Calculated properties

substitutional aluminum (Al_In) near the interface in an amorphous HfO2-on-In3GaZn2O8 stack, both layers amorphous, at a depth of 1.5 Å in amorphous In3GaZn2O8 from interface 1 by HISS (remark: one site in one model; a metastable level in HSE06; the same calculation in HSE06 missed its lab check) -> transition level above valence band of amorphous In3GaZn2O8 (+1/0) 1.02 eV
Al on In's site with added H near the interface of amorphous Al2O3 on amorphous In3GaZn2O8, 0.1 Å into the amorphous Al2O3 from interface 1 by TASK (remark: one site in one model; one charge is only metastable; the glass itself may hold the carrier; its depth differs with its charge; the same calculation in HSE06 missed its lab check) -> transition level above valence band of amorphous In3GaZn2O8 (+3/+2) -0.24 eV